Calculated properties

NiFe (11-20) surface (R-3m), 5.0 Å thick film / LDA / net magnetization: 1.78 μB per atom
Sn5Na (P-42_1m), Cd replacing Sn (5-fold site), x_Cd = 10% / GGA-PBEsol / average DOS within approximately ±0.4 eV of the Fermi level: 0.467 states/eV per atom
MgBaLi2AsPO8 (P3) / GGA-PBEsol / formation enthalpy: -2.43 eV/atom
GaAlO3 (R32), F substituting for O (site 1 of 2), 16.7% F / GGA-PBEsol / a: 5.047 angstrom / length of lattice vector c: 13.51 angstrom / ⟨d⟩ from the doped site to its 4 NNs: 2.166 angstrom / volumetric strain based on volume per atom: 8.368 %
MgZn3O4 (Pmm2), neutral O vacancy (next to 2 Mg and 2 Zn), 32-atom cell / r²SCAN / average outward displacement of the defect's nearest neighbors: -0.105 angstrom / largest displacement magnitude among host-lattice atoms: 0.264 angstrom
ordered CdGe0.5Si0.5O3 (R3) / SevenNet-0+D3(BJ) (machine-learned potential) / formation enthalpy: -1.81 eV/atom
β-silicon nitride (0001) surface, 7.3 Å thick film / HSE06@PBE / calculated lowest direct band-gap energy E_dir: 3.299 eV; vs measured: bulk Si3N4 (c (cubic), Fd-3m): band gap = 4.8 eV
tungsten / rev-vdW-DF2 / average DOS within approximately ±0.4 eV of the Fermi level: 0.467 states/eV per atom
CuAuHf2Si4 (P-4m2) / GGA-PBEsol / a: 3.714 angstrom / length of lattice vector c: 9.020 angstrom
GaZrSrSb (010) surface (Amm2), 8.4 Å thick film / GGA-PBE / E_vac − E_F: 3.55 eV
HfSiC2 (P6_3mc) / GGA-PBEsol / softest optical mode frequency at q = 0 (negative if unstable): 45.76 1/cm
zirconium germanate (010) surface (Cmmm), 16.7 Å thick film / GGA-PBE / calculated electronic band gap: 1.00 eV